* In4Se3S in P3m1, P3m1 order with 0% unlike pairs: HSE06 (remark: doubtful: it includes the strain energy of another functional's geometry) relative energy taking the P3m1 atomic ordering with 17% unlike-species pairs as zero 0.139 meV/atom